First-principles data

## CH3CH(CH3)NCHCHNC(CH3)CH3/Ni2Al3(10-11) (Al-terminated)
rev-vdW-DF2 results
d(C_ads–Al_surf), shortest: 2.11 Å
d(N_ads–Al_surf), shortest: 1.98 Å
maximum C–C bond distance in the adsorbate: 1.53 Å
max. C-N bond length (adsorbate): 1.53 Å